Calculations on Mn2Fe2Ni (No. 107) (-0.5% uniaxial strain along [001]) with r2SCAN meta-GGA yield a mean transverse strain of 0.049 %.
Calculations on BiSbOS2 (P4/nmm) (-1.5% biaxial strain in the (001) plane) with rVV10 yield a lowest optical phonon at the zone centre (negative if imaginary) of -122.6 cm⁻¹.
Calculations on YScAg2S4 (Cmm2) with HSE12s yield a calculated band gap of 2.02 eV.
Calculations on Hf4AlB2Te (No. 187) with DFT (PBEsol) yield a bulk modulus of 120 GPa.
Calculations on Mg3TaN3 (Cmcm) (+1% biaxial strain in the (100) plane) with HSE12 yield a calculated smallest direct gap of 0.233 eV.
With OFR2, we obtain for L21 MnRh2Al a volume of 13.3 Å³/atom.
With r2SCAN meta-GGA, we obtain for ordered LiBa0.5Ca0.5As (No. 164) (on the lattice of Li2BaCaP2) (remark: without LO-TO splitting) a top optical phonon of 427 cm-1.
With HSE06 hybrid DFT, we obtain for NiInBi (No. 186) an energy of formation of -0.01 eV/atom.